Simulation summary

Hg2Ca (space group P6/mmm) / r²SCAN / formation energy: -0.53 eV per atom [experiment: Hg2Ca (phase not stated): formation enthalpy -169 kJ/mol, or -0.584 eV/atom (298 K, Knudsen effusion mass spectrometry)]
SbSF (space group Pnma) / r²SCAN+rVV10 / electrons per atom (filled shells, F 2p): 5.6 / band centre from the valence band top (filled shells, F 2p): -4.24 eV
CaIn2Sn (space group P4/mmm) / r²SCAN / bulk modulus: 45 GPa
Ga4V2Sc (space group I4/mmm) / r²SCAN / volume: 15.7 Å³ per atom
Ag3Pd2Mg3 (space group P-62m) / r²SCAN / states at the Fermi level per eV per atom of its element (Pd 4d): 0.12 / states at the Fermi level per eV per atom of its element (Ag 4d): 0.034
IrRu4Co (space group Amm2) / r²SCAN / shear modulus: 169 GPa / Young's modulus: 431 GPa / Poisson ratio: 0.27 / density: 13.7 g/cm³ / hydrostatic bulk modulus: 315 GPa / universal anisotropy index: 0.14
SnMnMg30O32 (space group P4/mmm) / r²SCAN+U / distance to the next valence band of its spin: 0.17 eV
NaLi2CeBi2 (space group P-3m1) / r²SCAN+rVV10 / distance to the next valence band of its spin: 0.09 eV